1. AlTi₄Ge₆Si [I4̄m2]: PBEsol+DMFT at 600 K with a fixed double counting, paramagnetic PM-state E_gap (DMFT) 0.0 eV, DFT+DMFT mass enhancement factor 1.15, Sommerfeld constant per formula unit calculated within DMFT 5.9 mJ/(mol K²), largest single-axis instantaneous local moment from dynamical mean-field theory 1.65 μ_B, largest PM-state long-lived site magnetic moment along one axis calculated with DMFT 0.06 μ_B
2. Sc2ZrWO8 [I-4]: r2SCAN meta-GGA ρ_calc 6.17 g cm⁻³, E_hull (compound itself excluded from the hull) 59 meV per atom, atomization energy per atom 6.99 eV/atom
3. RhNaTe₂(0001) slab [P3̄m1]: r2SCAN meta-GGA (remark: may be polar) E_surf 0.74 J/m^2
4. KCuSe2 [Pmmm]: HSE06 hybrid DFT calculated band gap 0.00 eV
5. AgCaPO₄ [Cmcm]: r2SCAN meta-GGA ρ_calc 4.49 g cm⁻³, E_hull (compound itself excluded from the hull) 21 meV per atom, atomization energy per atom 5.21 eV/atom
6. spinel Cr₂CdS₄: r²SCAN+DMFT at 600 K with a fixed double counting, paramagnetic PM-state E_gap (DMFT) 1.5 eV, largest single-axis instantaneous local moment from dynamical mean-field theory 3.30 μ_B, largest PM-state long-lived site magnetic moment along one axis calculated with DMFT 3.10 μ_B; vs experimental value: optical gap = 1.57 eV (spinel, absorption edge)
7. orthorhombic FeLaO₃ [Pnma], start: r²SCAN: DFT (r²SCAN) starting DFT (r2SCAN) gap for G0W0 1.74 eV
8. ZnWO4 [P2/c]: HSE06 hybrid DFT calculated band gap 4.41 eV
9. V₃NbO₈ [Cmmm]: HSE06 hybrid DFT formation energy -2.67 eV/atom
10. NaIrS₂O₈ [C2/m]: HSE06 hybrid DFT calculated band gap 3.76 eV
11. ZnLiPS₄(112) slab [I4̄]: r2SCAN meta-GGA E_surf 0.39 J/m^2
12. VMnO₄ [Cmcm]: r²SCAN+U calculated band gap 1.18 eV